DFT results

We ran rev-vdW-DF2 on solid-state Al(NH3)Cl3 (Pbca molecular crystal, 8 f.u. per primitive cell) and found that its density is 1.786 g/cm³, its shortest lattice constant is 9.801 Å, its middle lattice constant is 9.947 Å, its longest lattice constant is 11.471 Å and its lowest optical phonon wavenumber at Γ is 15 cm-1.

When randomly distributed substitutional Si on Ru sites in ruthenium monosilicide (RuSi) (Pm-3m) (Ru-site fraction 24%, overall site fraction 11.8/100) is calculated with DFT (PBEsol) (remark: the lattice partly rebuilt itself on relaxing; a cell changed shape, which a film might not allow; not fully relaxed), the density is 6.90 g/cm³ and the volume change from the perfect crystal with as many sites (uncertain by 0.5 points or more) is 8.8 %.

We ran r2SCAN+rVV10 on wurtzite ZnO with Ca on 25% of the cation sites ((0001) film at 0% biaxial strain, one quasi-random Zn36Ca12O48 cell) and found that its density is 4.871 g/cm³, its effective polar phonon frequency (perpendicular to c) is 395 cm-1 and its effective polar phonon frequency (along c) is 332 cm-1.

When wurtzite ZnO doped with Si (2.08% of cation sites), charge-compensated by cation vacancies (2.08% of cation sites) (fully relaxed, single Zn46SiO48 SQS) is calculated with r2SCAN+rVV10, the density is 5.643 g/cm³, the effective polar phonon frequency (perpendicular to c) is 391 cm-1 and the effective polar phonon frequency (along c) is 370 cm-1.

We ran r2SCAN+rVV10 on tetragonal P42/nmc ZrO2 with La and Ta substituting 3.12% and 3.12% of the cations, respectively (fully relaxed, single Zr30LaTaO64 SQS) and found that its density is 6.238 g/cm³ and its effective polar phonon frequency is 191 cm-1.

When randomly placed interstitial O atoms in NiAl (Pm-3m) (6.1 per 100 lattice sites) is calculated with DFT (PBEsol) (remark: not fully relaxed), the density is 5.87 g/cm³ and the volume change from the perfect crystal with as many sites (uncertain by 0.5 points or more) is 6.0 %.

We ran r2SCAN+rVV10 on Sc-Nb co-doped m-HfO2 (P21/c), 6.25 cat% Sc and 6.25 cat% Nb (fully relaxed, single Hf28Sc2Nb2O64 SQS) and found that its density is 9.602 g/cm³ and its effective polar phonon frequency is 344 cm-1.

When wurtzite AlN with Zn on 12.5% of the cation sites and Si on 12.5% of the cation sites (stress-free, one quasi-random Al36Zn6Si6N48 cell) is calculated with r2SCAN+rVV10, the density is 3.669 g/cm³, the effective polar phonon frequency (perpendicular to c) is 645 cm-1 and the effective polar phonon frequency (along c) is 603 cm-1.

We ran DFT (PBEsol) on disorder due to antisite defects in dinickel silicide (Ni2Si) (Pnma) (long-range order parameter S = 0.74, with 1 fully ordered and 0 fully disordered) (remark: a cell changed shape, which a film might not allow) and found that its density is 7.53 g/cm³ and its volume change from the perfect crystal with as many sites (uncertain by 0.5 points or more) is 1.1 %.

When randomly distributed substitutional O on N sites in tantalum(III) nitride (TaN) (Fm-3m) (N-site fraction 12%, overall site fraction 5.8/100) is calculated with DFT (PBEsol) (remark: the perfect host distorts too; many defects may have changed form on relaxing; a cell changed shape, which a film might not allow; not fully relaxed), the density is 15.0 g/cm³ and the volume change from the perfect crystal with as many sites (uncertain by 0.5 points or more) is 3.3 %.

When randomly placed C atoms on N sites in Ta2N (P-3m1) (12.1 per 100 lattice sites, or 36% of the N sites) is calculated with DFT (PBEsol), the density is 15.6 g/cm³ and the volume change from the perfect crystal with as many sites (uncertain by 0.5 points or more) is 1.0 %.

We ran DFT (r2SCAN) on amorphous W36Si14N50 (remark: not checked against measurements; a learned potential made the glass) and found that its density is 10.64 g/cm³ and its rough bulk modulus is 210 GPa.

We ran r2SCAN+rVV10 on HfO2 with the monoclinic P21/c structure, Sc acceptors on 12.5% of the cation sublattice, O-site vacancies (3.12%) providing charge compensation (fully relaxed, single Hf28Sc4O62 SQS) and found that its density is 9.341 g/cm³ and its effective polar phonon frequency is 348 cm-1.

We ran rev-vdW-DF2 on solid Ga(C6H14PSe2)3 (C6H14PSe2 has SMILES CC(C)P(=[Se])([Se-])C(C)C) (molecular crystal, space group P21/c, Z = 4 in the primitive cell) and found that its density is 1.988 g/cm³ and its lattice constant along the unique axis is 20.671 Å.

When tetragonal P42/nmc HfO2 with In and Ta substituting 6.25% and 6.25% of the cations, respectively (fully relaxed, single Hf28In2Ta2O64 SQS) is calculated with r2SCAN+rVV10 (remark: the tetragonal cell is distorted, and is tetragonal only on average), the density is 10.325 g/cm³ and the effective polar phonon frequency is 178 cm-1.

When solid V(C5H5)2 (molecular crystal, space group P21/c, 2 formula units per primitive cell) is calculated with rev-vdW-DF2, the density is 1.494 g/cm³, the lattice constant along the unique axis is 8.300 Å and the lowest optical phonon wavenumber at Γ is 39 cm-1.